Calculated properties

Task: estimate the optB86b-vdW on r2SCAN geometries result for In diffusion via vacancies in PtAl$_2$ (Fm$\bar{3}$m, no. 225) (on Al's site, paired with a vacancy of Al, rich limits set by the pure elements or spontaneous vacancies, ignoring other compounds) (remark: the same calculation in r2SCAN missed its lab check; diffusion in real samples may be far faster).
Answer: activation energy for diffusion including vacancy formation in the platinum-rich limit 1.73 eV and activation energy for diffusion including vacancy formation in the aluminum-rich limit 3.06 eV

Task: estimate the r²SCAN result for the recoil ejection of O from the surface of rearranged form of fluorinated wurtzite ZnO(10-10), with F (kick along the outward normal to the O atom, which has 3 O-Zn bonds to the surface and lies 1.73 Å below the highest atom, 1.34 nm² cell at 0 K).
Answer: mean O-Zn bond length between it and the substrate before the kick 1.89 Å, Bader charge on the kicked O atom before the kick -1.20 e and average Bader charge on the bonded Zn neighbours prior to recoil 1.35 e

Q: What does RPBE give for the point defect Be$_\text{Co}$ in face-centered cubic Co?
A: The m$_{loc}$ (solute) is -0.1 Bohr magnetons and the defect-induced change in total magnetic moment is -2.2 Bohr magnetons.

Q: What does r2SCAN molecular dynamics give for one impact of a neutral 5 eV O atom on reconstructed β-Si$_3$N$_4$(0001) without any termination (incident along the normal, aimed at a point 0.1 Å from the highest Si atom, on a line that passes 0.10 Å from Si 0.6 Å below the top and 1.66 Å from N at the top, slab at 0 K, depths below the host's highest atom, negative above it) (remark: one trajectory, not a mean)?
A: The projectile depth d(t = 1.1 fs) is -2.81 Å, the projectile depth d(t = 9.1 fs) is -2.18 Å, the projectile depth d(t = 16.9 fs) is -1.55 Å, the projectile depth d(t = 24.5 fs) is -0.92 Å, the projectile depth d(t = 28.3 fs) is -0.71 Å and the projectile depth d(t = 40.3 fs) is -1.01 Å.

Task: estimate the PBEsol result for randomly placed F atoms on Si sites in TiSi2 (Fddd) (11.9 per 100 lattice sites, or 18% of the Si sites) (remark: the lattice partly rebuilt itself on relaxing).
Answer: d$_{min}$(F–F) 2.28 Å, minimum interatomic distance r$_{min}$ for F-Ti pairs 1.89 Å, minimum interatomic distance r$_{min}$ for F-Si pairs 1.80 Å, d$_{min}$(Ti–Ti) 2.78 Å, minimum interatomic distance r$_{min}$ for Ti-Si pairs 2.43 Å and d$_{min}$(Si–Si) 2.28 Å

Task: estimate the ωB97M-V//ωB97X-D3(BJ) result for W(CH$_3$)$_4$(OH)$_2$ + H$_2$O → W(CH$_3$)$_3$(OH)$_3$ + CH$_4$ (gas-phase protonolysis) (remark: this method missed its lab check on activation energies).
Answer: ΔH‡(298 K) relative to separated reactants on the singlet surface 51.8 kJ/mol

Q: What does HSE06 on r2SCAN+rVV10 geometries give for a T-phase (P42/nmc) HfO$_2$ (001) film with 8 layers of metal ions and vacuum on both sides (indexed on a 3.6 × 3.6 × 5.2 Å cell, with 2 × (O replaced by 2 F) on each face per 25 Å² cell) (remark: this method missed its lab check; it may have no barrier to the lower form; only metastable; the k-mesh can miss a band edge)?
A: The ionisation energy from the bulk band edge (mean of both faces) is 9.59 eV.

Q: What does HSE06 give for the Zr$_\text{Y}$–Zr$_\text{Y}$ center in cubic Y$_2$O$_3$ (Ia$\bar{3}$, no. 206) (charge -1, spin 1/2, on the Y site with 6 O at a mean 2.28 Å and the Y site with 6 O at a mean 2.28 Å, about C1 symmetry, nucleus: O with 1 Zr at 2.17 Å and 3 Y at 2.26 to 2.31 Å, 2.17 Å from the atom with the most spin)?
A: The p-projected spin magnetization within the atom's PAW sphere is 0.010 electrons.

Q: What does PBEsol give for a single Co adatom on one layer of pseudomorphic Ru on Rh(111) (remark: the same calculation in r2SCAN+rVV10 missed its lab check on metal adatoms; the added element's arrangement is assumed)?
A: The atomic adsorption energy with respect to the isolated atom (negative means binding) is -4.991 eV.

Q: What does r²SCAN give for a Ga vacancy near the interface between SiO$_2$ and GaN(1$\bar{1}$00) (3.4 Å into the GaN from interface 2, at a site bonded to 4 N) (remark: one site in one model; the same calculation in HSE06 missed its lab check)?
A: The thermodynamic charge-state transition energy (0/-1) from the valence band top of GaN is 1.06 eV, the thermodynamic charge-state transition energy (-1/-2) from the valence band top of GaN is 1.46 eV and the thermodynamic charge-state transition energy (-2/-3) from the valence band top of GaN is 2.03 eV.

Task: estimate the RPBE//r2SCAN+rVV10 result for the ligand transfer O* + SiF4 → O-SiF3* + F*, which hands F to a top Sn atom (originally bonded to 5 O) on uncovered (110) surface of SnO$_2$ in the rutile structure (1.29 nm² cell) (remark: not checked against measurements; sensitive to the slab's thickness).
Answer: reactant adsorption energy before reaction (negative means binding) 0.25 eV, reaction energy ΔE$_r$ from the isolated reactants to the product -0.73 eV and minimum ΔE$_{rxn}$ over the sites sampled (separated reactants → product) -0.61 eV

Task: estimate the HSE06 result for the point defect Ga$_\text{Zr}$ in monoclinic ZrO$_2$ (P2$_1$/c, no. 14) (charge -1).
Answer: bond-stretching force constant k between Ga and its 4th closest O atom 0.5 eV/Å², bond-stretching force constant k between Ga and its 5th closest O atom -0.4 eV/Å² and bond-stretching force constant k between Ga and its 6th closest O atom -2.9 eV/Å²

Q: What does harmonic transition-state theory on r2SCAN+rVV10//rev-vdW-DF2 give for the reaction SiH3Cl* → SiH3* + Cl* on Si-terminated NbSi2(10-12) precovered with 7.8 CH3O per nm² (1.53 nm² cell) (remark: the same calculation in rev-vdW-DF2 missed its lab check on clean surfaces' barriers; the saddle has no imaginary mode on a rigid slab; the surface itself rearranges; the layer rearranges into a higher form than its reference, and a lower one may exist; the barrier may be too low, as DFT didn't follow the whole path)?
A: The log10(s$_r$) at 300 °C, with s$_r$ the reactive sticking coefficient without blocking by the layer is -19.3.

Q: What does DD-PBE0 on HSE06 geometries give for the point defect Os$_\text{Al}$ in alpha-Al$_2$O$_3$ (charge +1, spin 1, about C1 symmetry, nucleus: O with 3 Al at 1.87 to 2.04 Å and 1 Os at 1.94 Å, 1.94 Å from the atom with the most spin) (remark: not fully relaxed; the sign means little, as η is near 1)?
A: The ¹⁷O C$_Q$ is -3.34 MHz.

Q: What does r²SCAN give for Cd migration by the vacancy mechanism in IrSi (Pnma) (on Si's site, paired with a vacancy of Si, axes b < a < c) (remark: this method missed its lab check; an upper bound)?
A: The extrinsic diffusion activation energy (fixed vacancy concentration) is 0.93 eV.

Task: estimate the one-shot HSE06 on r2SCAN+rVV10 orbitals and geometries result for an unsupported (011) nanosheet comprising 8 cationic layers of orthorhombic Pca21-Hf$_{0.5}$Zr$_{0.5}$O$_2$ (polar axis c, Hf and Zr in alternate planes, with 3 H2O taken up on each face per 37 Å² cell) (remark: the same calculation in r2SCAN+rVV10 missed its lab check; includes the effect of the field from its faces' net charge; the bare film is only metastable).
Answer: total-energy change on adsorption per H$_2$O added to the pristine slab (negative if stabilizing) -1.222 eV